Crystal	Symmetry	Case	Theory	Remark	Surface formation energy [J m⁻²]	expt.
Pb2W (0001) surface	P6_222, no. 180	12.7 Å film	PET-MAD-S 1.6 (machine-learned potential)	-	0.5	-
Mn2LaSi2 (101) surface	I4/mmm, no. 139	11.3 Å film	revPBE	doubtful: it includes the strain energy of another functional's geometry	1.6	-
ordered Zr0.5Ti0.5Si (010) surface	Pmc2_1, no. 26	5.1 Å film	DFT (PBE)	doubtful: it includes the strain energy of another functional's geometry	2.2	-
L12 Ru3Nb (111) surface	-	4.5 Å film	MACE-MPA-0 (machine-learned potential)	-	2.1	-
Zn3SeTe2 (11-20) surface	P3m1, no. 156	8.5 Å film	RPBE+D3	doubtful: it includes the strain energy of another functional's geometry	0.3	-
MnP-type FeP (100) surface	-	5.1 Å film	DFT (PBEsol)	not the ground state	2.8	-
rutile TiO2 (110) surface	-	9.6 Å film	r2SCAN+rVV10	-	1.2	TiO2 (rutile, P42/mnm): mean surface energy 2.2 J/m² (surface enthalpy)
AgMgN (010) surface	Pnma, no. 62	3.6 Å film	vdW-DF-C09	doubtful: it includes the strain energy of another functional's geometry	1.2	-